Calculated properties

r²SCAN+rVV10 run on clean W(110) surface, ZrCl4 adsorbed on a full inhibitor layer of butanethiol (bound by BuSH → C4H9* + S* + ½ H2; 2.7 per nm²), lateral cell area: 1.48 nm² finished: shortest distance from the molecule's Cl to the surface's W = 2.55 Å, shortest distance from the molecule's Zr to an inhibitor's S = 2.69 Å, height of the precursor's Zr above the undisturbed layer's top heavy atom = -0.7 Å, net Bader charge of the adsorbed molecule = -0.20 e